Task: estimate the DFT-r2SCAN result for SrCaAl2Si2N6 [P1].
Answer: D_calc 3.71 g/cm3, E_hull (compound itself excluded from the hull) 12 meV/atom and cohesive energy (E_coh) 5.58 eV atom⁻¹

Task: estimate the DFT-r2SCAN result for MnCoNiSn [P4/nmm].
Answer: D_calc 8.94 g/cm3, E_hull (compound itself excluded from the hull) -19 meV/atom, cohesive energy (E_coh) 4.19 eV atom⁻¹ and D(E_F) 0.33 per eV per atom

Task: estimate the r²SCAN+rVV10 result for Zn4OS3 [P-43m].
Answer: D_calc 4.51 g/cm3, E_hull (compound itself excluded from the hull) 77 meV/atom and cohesive energy (E_coh) 3.40 eV atom⁻¹

Task: estimate the r²SCAN+rVV10 result for La2Ti2O7 [P21].
Answer: D_calc 5.82 g/cm3, E_hull (compound itself excluded from the hull) -23 meV/atom and cohesive energy (E_coh) 7.18 eV atom⁻¹
In the lab, it shows a density of 5.78 g/cm³ (monoclinic layered perovskite, theoretical density from unit cell).

Q: What does r²SCAN+rVV10 give for CaAgBi2 [P4/nmm]?
A: The D_calc is 8.80 g/cm3, the E_hull (compound itself excluded from the hull) is 43 meV/atom, the cohesive energy (E_coh) is 3.06 eV atom⁻¹ and the D(E_F) is 0.44 per eV per atom.

Task: estimate the r²SCAN+rVV10 result for FeGe8As7Te20 [Cm] (nonmagnetic calculation).
Answer: D_calc 6.41 g/cm3, cohesive energy (E_coh) 3.01 eV atom⁻¹ and D(E_F) 0.289 per eV per atom

Q: What does DFT-r2SCAN give for Rb2SrNb2O7 [I4/mmm]?
A: The D_calc is 5.10 g/cm3, the E_hull (compound itself excluded from the hull) is -36 meV/atom and the cohesive energy (E_coh) is 5.86 eV atom⁻¹.

Task: estimate the r²SCAN+rVV10 result for TmAgTe2 [P-421m].
Answer: D_calc 7.80 g/cm3 and E_hull (compound itself excluded from the hull) 0 meV/atom
When it is measured, the density is 7.78 g/cm³ (tetragonal, AgGdTe2 type, X-ray).

Task: estimate the r²SCAN+D4 result for BiB15Se16 [Cm].
Answer: D_calc 4.87 g/cm3 and E_hull (compound itself excluded from the hull) 161 meV/atom

Task: estimate the DFT-PBEsol result for Ba15MnHf16O48 [I4mm].
Answer: D_calc 8.30 g/cm3 and E_hull (compound itself excluded from the hull) 24 meV/atom

Q: What does DFT-r2SCAN give for Fe3Co4Ge [P4/mmm]?
A: The D_calc is 8.56 g/cm3, the E_hull (compound itself excluded from the hull) is 5 meV/atom, the cohesive energy (E_coh) is 4.79 eV atom⁻¹ and the D(E_F) is 0.24 per eV per atom.

Q: What does DFT-r2SCAN give for MnFeB [C2/m]?
A: The D_calc is 7.14 g/cm3, the E_hull (compound itself excluded from the hull) is 88 meV/atom, the cohesive energy (E_coh) is 4.92 eV atom⁻¹ and the D(E_F) is 0.39 per eV per atom.

Task: estimate the DFT-r2SCAN result for Bi3PdTa12O36 [P1].
Answer: D_calc 8.63 g/cm3, E_hull (compound itself excluded from the hull) 57 meV/atom and cohesive energy (E_coh) 6.70 eV atom⁻¹

Task: estimate the DFT-r2SCAN result for ZnSn3Nb2O9 [Cm].
Answer: D_calc 5.78 g/cm3, E_hull (compound itself excluded from the hull) 88 meV/atom and cohesive energy (E_coh) 5.34 eV atom⁻¹

Q: What does revTPSS give for ThAg2Cd [Fm-3m]?
A: The D_calc is 10.63 g/cm3 and the D(E_F) is 0.41 per eV per atom.

Task: estimate the DFT-r2SCAN result for Tb2OsAl4Si2 [I4/mmm].
Answer: D_calc 6.53 g/cm3, E_hull (compound itself excluded from the hull) 13 meV/atom and D(E_F) 0.37 per eV per atom

Task: estimate the DFT-r2SCAN result for LaMn6Sn6 [P6/mmm].
Answer: D_calc 7.34 g/cm3, E_hull (compound itself excluded from the hull) 31 meV/atom, cohesive energy (E_coh) 3.49 eV atom⁻¹ and D(E_F) 0.62 per eV per atom

Q: What does r²SCAN+rVV10 give for MgBi2 [C2/m]?
A: The D_calc is 8.55 g/cm3, the E_hull (compound itself excluded from the hull) is 125 meV/atom, the cohesive energy (E_coh) is 2.35 eV atom⁻¹ and the D(E_F) is 0.40 per eV per atom.

Q: What does DFT-r2SCAN give for Li2NiSn3O8 [R-3m]?
A: The D_calc is 5.59 g/cm3, the E_hull (compound itself excluded from the hull) is 10 meV/atom and the cohesive energy (E_coh) is 4.69 eV atom⁻¹.

Q: What does r²SCAN+rVV10 give for MgCd4Te5 [I-4]?
A: The D_calc is 5.38 g/cm3, the E_hull (compound itself excluded from the hull) is 2 meV/atom and the cohesive energy (E_coh) is 2.58 eV atom⁻¹.

Q: What does DFT-r2SCAN give for Y2Ge2O7 [P-1]?
A: The D_calc is 5.19 g/cm3, the E_hull (compound itself excluded from the hull) is 30 meV/atom and the cohesive energy (E_coh) is 6.09 eV atom⁻¹.

Task: estimate the DFT-r2SCAN result for NpNbO4 [C2/c].
Answer: D_calc 8.19 g/cm3, E_hull (compound itself excluded from the hull) -34 meV/atom and cohesive energy (E_coh) 6.97 eV atom⁻¹

Q: What does DFT-r2SCAN give for Ti2AlC MAX phase [P63/mmc]?
A: The D_calc is 4.03 g/cm3, the E_hull (compound itself excluded from the hull) is -13 meV/atom, the cohesive energy (E_coh) is 5.94 eV atom⁻¹ and the D(E_F) is 0.31 per eV per atom.
Experimentally, it has a density of 4.1 g/cm³ (211 MAX phase).

Q: What does DFT-r2SCAN give for KLiTiO3 [Cmcm]?
A: The D_calc is 3.14 g/cm3, the E_hull (compound itself excluded from the hull) is 2 meV/atom and the cohesive energy (E_coh) is 5.37 eV atom⁻¹.

Task: estimate the r²SCAN+U result for Zn2FeGaTi2(PO4)6 [R3].
Answer: D_calc 3.56 g/cm3 and E_hull (compound itself excluded from the hull) 12 meV/atom

Task: estimate the DFT-r2SCAN result for Ti4Fe2As3 [Amm2] (nonmagnetic calculation).
Answer: D_calc 6.88 g/cm3, cohesive energy (E_coh) 4.72 eV atom⁻¹ and D(E_F) 0.86 per eV per atom

Task: estimate the HSEsol result for Cu8In4Al4Te15Se [P1].
Answer: D_calc 5.74 g/cm3 and E_hull (compound itself excluded from the hull) 10 meV/atom

Task: estimate the DFT-r2SCAN result for K2Ga4O7 [P-31m].
Answer: D_calc 5.04 g/cm3, E_hull (compound itself excluded from the hull) -4 meV/atom and cohesive energy (E_coh) 4.60 eV atom⁻¹

Task: estimate the r²SCAN+D4 result for Bi2AsS2 [C2/m].
Answer: D_calc 7.14 g/cm3 and E_hull (compound itself excluded from the hull) 15 meV/atom

Task: estimate the DFT-r2SCAN result for Zr4Cu2O [Fd-3m].
Answer: D_calc 7.31 g/cm3, E_hull (compound itself excluded from the hull) -26 meV/atom, cohesive energy (E_coh) 5.75 eV atom⁻¹ and D(E_F) 0.57 per eV per atom

Q: What does r²SCAN+U give for V3MoO6 [R3]?
A: The D_calc is 5.40 g/cm3 and the E_hull (compound itself excluded from the hull) is 13 meV/atom.

Task: estimate the r²SCAN+rVV10 result for Er2TeS [R3m].
Answer: D_calc 8.69 g/cm3, E_hull (compound itself excluded from the hull) -25 meV/atom and D(E_F) 0.09 per eV per atom